Computed values

PBE+D3(BJ) gives PtSnS4 (space group P2/m) (-1.5% biaxial strain in the (001) plane) a unit-cell edge length a of 5.221 Å, a lattice constant b of 3.574 Å, a c-axis length of 6.293 Å, a D_calc of 6.253 g/cc, a mean nearest-neighbour (NN) spacing of 2.424 Å and a shortest Sn nearest-neighbour distance of 2.552 Å.
PBE+D3(BJ) predicts that SnSSe (space group P63mc) (-0.75% biaxial strain in the (0001) plane) has a unit-cell edge length a of 3.722 Å, a c-axis length of 11.99 Å, a D_calc of 5.305 g/cc, a mean nearest-neighbour (NN) spacing of 2.635 Å, a shortest S nearest-neighbour distance of 2.607 Å and a largest S–ligand distance in the first coordination shell of 2.607 Å.
DFT (PBEsol) gives Li2TaNbO6 (space group R3) (at 2 GPa) a unit-cell edge length a of 5.108 Å, a c-axis length of 13.74 Å, a D_calc of 6.157 g/cc, a mean nearest-neighbour (NN) spacing of 1.925 Å, a shortest Nb nearest-neighbour distance of 1.897 Å and a largest Nb–ligand distance in the first coordination shell of 2.076 Å.
DFT (PBEsol) predicts that ZrN (space group P63/mmc) (+1.5% biaxial strain in the (0001) plane) has a unit-cell edge length a of 3.213 Å, a c-axis length of 5.406 Å, a D_calc of 7.234 g/cc, a mean nearest-neighbour (NN) spacing of 2.295 Å, a shortest Zr nearest-neighbour distance of 2.295 Å and a largest Zr–ligand distance in the first coordination shell of 2.295 Å. As measured, unstrained ZrN (fcc, Fm-3m) has a density of 7.32 g/cm³.
DFT-LDA gives PbAg2GeO4 (space group P-3m1) (at 4 GPa) a unit-cell edge length a of 3.186 Å, a c-axis length of 12.71 Å, a D_calc of 8.311 g/cc, a mean nearest-neighbour (NN) spacing of 2.054 Å, a shortest Ge nearest-neighbour distance of 2.064 Å and a largest Ge–ligand distance in the first coordination shell of 2.064 Å.
PBE+U gives Co4Mn3LiO12 (space group Im-3) a unit-cell edge length a of 7.269 Å.
DFT (PBEsol) gives SrCaTiSnO6 (space group Pmmm) (at 7.5 GPa) a unit-cell edge length a of 3.912 Å, a lattice constant b of 5.508 Å, a c-axis length of 5.524 Å, a D_calc of 5.443 g/cc, a mean nearest-neighbour (NN) spacing of 2.090 Å and a shortest Sr nearest-neighbour distance of 2.754 Å.
r2SCAN+D3(BJ) gives ordered NbW0.5Mo0.5S4 (space group P3m1) (+1% biaxial strain in the (0001) plane) a unit-cell edge length a of 3.281 Å, a c-axis length of 24.39 Å, a D_calc of 5.272 g/cc, a mean nearest-neighbour (NN) spacing of 2.443 Å, a shortest Mo nearest-neighbour distance of 2.427 Å and a largest Mo–ligand distance in the first coordination shell of 2.429 Å.
DFT (PBE) gives Na4AsBr (space group I4/mmm) (-1% biaxial strain in the (001) plane) a unit-cell edge length a of 6.617 Å, a c-axis length of 7.807 Å, a D_calc of 2.398 g/cc, a mean nearest-neighbour (NN) spacing of 3.047 Å, a shortest As nearest-neighbour distance of 3.047 Å and a largest As–ligand distance in the first coordination shell of 3.047 Å.
r2SCAN meta-GGA predicts that ordered In1.5Ga0.5S3 (space group R3) has a unit-cell edge length a of 6.491 Å, a c-axis length of 17.45 Å, a D_calc of 4.745 g/cc, a mean nearest-neighbour (NN) spacing of 2.501 Å, a shortest In nearest-neighbour distance of 2.548 Å and a largest In–ligand distance in the first coordination shell of 2.739 Å.
DFT (PBEsol) gives MnWP2 (space group P-6m2) (at 3 GPa) a unit-cell edge length a of 3.186 Å, a c-axis length of 11.80 Å, a D_calc of 9.628 g/cc, a mean nearest-neighbour (NN) spacing of 2.320 Å and an average of the 6 shortest interatomic distances from the W site of 2.438 Å.
PBE+D3(BJ) gives PdTeSe (space group P3m1) (+1% biaxial strain in the (11-20) plane) a unit-cell edge length a of 3.932 Å, a c-axis length of 14.71 Å, a D_calc of 7.993 g/cc, a mean nearest-neighbour (NN) spacing of 2.610 Å, a shortest Te nearest-neighbour distance of 2.652 Å and a largest Te–ligand distance in the first coordination shell of 2.664 Å.
DFT (PBE) predicts that ordered W0.5Mo0.5N (space group P63/mmc) (-1.5% biaxial strain in the (0001) plane) has a unit-cell edge length a of 2.812 Å, a c-axis length of 11.62 Å, a D_calc of 12.85 g/cc, a mean nearest-neighbour (NN) spacing of 2.166 Å, a shortest N nearest-neighbour distance of 2.153 Å and a largest N–ligand distance in the first coordination shell of 2.204 Å.
PBE+U gives MnLi4Te3O12 (space group P2) a unit-cell edge length a of 5.009 Å, a lattice constant b of 8.844 Å, a c-axis length of 5.149 Å and an angle β between the conventional lattice vectors a and c of 93.30 deg.
DFT (PBE) gives Co3LiC (space group Pm-3m) (spins ferromagnetic) a unit-cell edge length a of 3.734 Å, a D_calc of 6.245 g/cc and a mean nearest-neighbour (NN) spacing of 2.022 Å.
PBE+D3(BJ) gives ordered GaTe0.5Se0.25S0.25 (space group P3m1) (-1.6% uniaxial strain along [11-20]) a unit-cell edge length a of 3.893 Å, a c-axis length of 32.32 Å, a D_calc of 5.100 g/cc, a mean nearest-neighbour (NN) spacing of 2.492 Å, a shortest S nearest-neighbour distance of 2.428 Å and a largest S–ligand distance in the first coordination shell of 2.446 Å.